tetragonal ScPd₅P in P4/mmm, #123 / DFT (PBEsol) / lowest optical phonon at the zone centre (negative if imaginary) 96.06 cm⁻¹ / resistivity from phonons at 300 K (in the basal plane) 23.98 μΩ cm / resistivity from phonons at 300 K (along c) 14.21 μΩ cm / electron-phonon coupling constant λ 0.218 / electrons' mean free path at 300 K 19.54 nm
tetragonal ordered GaMo₀.₅W₀.₅O₄F in P4̄m2, #115 / DFT (r2SCAN) / lowest optical phonon at the zone centre (negative if imaginary) -78.92 cm⁻¹
cubic MgHf₃N₄ in Pm3̄m, #221 / hybrid DFT (HSE06) / lowest optical phonon at the zone centre (negative if imaginary) 143.8 cm⁻¹
tetragonal CoPt₂Sn in P4/mmm, #123 / DFT (r2SCAN) (remark: not the ground state) / lowest optical phonon at the zone centre (negative if imaginary) 47.77 cm⁻¹
open-framework Si (Si24) / DFT-LDA / lowest optical phonon at the zone centre (negative if imaginary) 54.31 cm⁻¹
trigonal LaSc₂S₃ in P3̄m1, #164 / DFT (PBEsol) / lowest optical phonon at the zone centre (negative if imaginary) 117.6 cm⁻¹ / resistivity from phonons at 300 K (in the basal plane) 22.76 μΩ cm / resistivity from phonons at 300 K (along c) 20.69 μΩ cm / electron-phonon coupling constant λ 0.473 / electrons' mean free path at 300 K 5.379 nm
monoclinic ordered Mg₀.₅Zn₀.₅O in C2/m, #12, under 5 GPa / DFT (PBEsol) / lowest optical phonon at the zone centre (negative if imaginary) 143.0 cm⁻¹ / mean lattice thermal conductivity at 300 K 10.93 W/(m K) / mean lattice thermal conductivity at 300 K with a single isotope of each element 11.14 W/(m K)
rhombohedral KRhSe₂ in R3̄m, #166 / DFT-LDA / lowest optical phonon at the zone centre (negative if imaginary) 114.6 cm⁻¹
trigonal HfSSe in P3m1, #156, ε_biax = -2% in the (0001) plane / rVV10 / lowest optical phonon at the zone centre (negative if imaginary) 15.10 cm⁻¹
monoclinic K₂Ga₂GeO₆ in C2/m, #12, under 9 GPa / PET-OMat-S (machine-learned potential) / lowest optical phonon at the zone centre (negative if imaginary) 116.2 cm⁻¹
Ta₂GaC MAX phase in P6₃/mmc, #194 / DFT (r2SCAN) / lowest optical phonon at the zone centre (negative if imaginary) 63.79 cm⁻¹
monoclinic ordered In₀.₅Ga₀.₂₅Al₀.₂₅P in Pm, #6, -3% uniaxial strain parallel to [010] / hybrid DFT (HSE06) / lowest optical phonon at the zone centre (negative if imaginary) 56.13 cm⁻¹
orthorhombic Zn₃Se₂Te in Imm2, #44 / DFT-LDA / lowest optical phonon at the zone centre (negative if imaginary) 59.23 cm⁻¹
rhombohedral Ba₂Mg₃In in R3̄m, #166, lattice fixed to that of Ba₂Mg₃Al / DFT (PBEsol) / lowest optical phonon at the zone centre (negative if imaginary) 82.95 cm⁻¹
monoclinic CaYCuS₃ in C2/m, #12 / SevenNet-l3i5 (machine-learned potential) / lowest optical phonon at the zone centre (negative if imaginary) -28.82 cm⁻¹
Rb2Ca2SbBi in P4mm, +1.5% uniaxial strain along [100] / DFT (PBEsol) / lowest optical phonon at the zone centre (negative if imaginary) 41.77 cm⁻¹
trigonal ordered Hf₀.₂Zr₀.₈S₀.₆Se₁.₄ in P3m1, #156 / rVV10 / lowest optical phonon at the zone centre (negative if imaginary) 13.55 cm⁻¹
δ′-NbN, +0.8% uniaxial strain parallel to [0001] / HSE12 / lowest optical phonon at the zone centre (negative if imaginary) 179.6 cm⁻¹
monoclinic SrAsH in P2₁/m, #11, ε_biax = +1.6% in the (010) plane / DFT (PBEsol) / lowest optical phonon at the zone centre (negative if imaginary) 58.90 cm⁻¹
NaRbK2OI2 in I4mm / DFT (r2SCAN) / lowest optical phonon at the zone centre (negative if imaginary) 22.00 cm⁻¹ / mean electronic relative permittivity 2.864 / long-wavelength refractive index (mean over directions) 1.692
orthorhombic ordered Cs₀.₂₅K₀.₇₅Cl in Cmmm, #65, ε_biax = +1.5% in the (010) plane / hybrid DFT (HSE06) / lowest optical phonon at the zone centre (negative if imaginary) 46.68 cm⁻¹
anti-ThCr2Si2-type La₂BiO₂, ε_biax = +0.8% in the (001) plane / hybrid DFT (HSE06) / lowest optical phonon at the zone centre (negative if imaginary) 55.08 cm⁻¹
tetragonal KNa₄CuO₂Se in P4/mmm, #123, +3% strain along the [001] axis, no transverse cell relaxation / DFT (PBEsol) / lowest optical phonon at the zone centre (negative if imaginary) 68.62 cm⁻¹ / mean electronic relative permittivity 3.654 / long-wavelength refractive index (mean over directions) 1.912
CdZn3Se3Te in Cm, -3% uniaxial strain along [001] / hybrid DFT (HSE06) / lowest optical phonon at the zone centre (negative if imaginary) 35.62 cm⁻¹